When monoclinic Al3Ni7 (C2/m, No. 12) is calculated with r²SCAN, the nearest neighbours (Ni–Al) is 2.40 Å and the nearest neighbours (Ni–Ni) is 2.48 Å.
We ran r²SCAN on tetragonal CuNbPdRh (I-4m2, No. 119) and found that its nearest neighbours (Nb–Pd) is 2.71 Å, its nearest neighbours (Nb–Rh) is 2.71 Å and its nearest neighbours (Rh–Cu) is 2.71 Å.
We ran r²SCAN on tetragonal Fr4O10Pa3 (I4/mmm, No. 139) and found that its nearest neighbours (Pa–O) is 1.99 Å and its nearest neighbours (Fr–O) is 3.16 Å.
When trigonal Cl6NaTiTl (P312, No. 149) is calculated with r²SCAN+rVV10, the nearest neighbours (Ti–Cl) is 2.35 Å, the nearest neighbours (Na–Cl) is 2.74 Å and the nearest neighbours (Tl–Cl) is 3.12 Å.
When orthorhombic CsO6PtW (Imma, No. 74) is calculated with r²SCAN, the nearest neighbours (W–O) is 1.89 Å, the nearest neighbours (Pt–O) is 1.94 Å and the nearest neighbours (Cs–O) is 3.13 Å.
We ran r²SCAN+U on rhombohedral Ni2O6ScSn (R3, No. 146) and found that its nearest neighbours (Ni–O) is 1.99 Å, its nearest neighbours (Sn–O) is 2.03 Å and its nearest neighbours (Sc–O) is 2.06 Å.
When tetragonal CaP2Pd4Sn (P4/mmm, No. 123) is calculated with r²SCAN, the nearest neighbours (P–P) is 2.21 Å, the nearest neighbours (Pd–P) is 2.42 Å, the nearest neighbours (Pd–Sn) is 2.69 Å and the nearest neighbours (Ca–Pd) is 3.11 Å.
When trigonal CoO9Ru2Sr3 (P-3m1, No. 164) is calculated with r²SCAN+U, the nearest neighbours (Ru–O) is 1.90 Å, the nearest neighbours (Co–O) is 2.03 Å and the nearest neighbours (Sr–O) is 2.76 Å.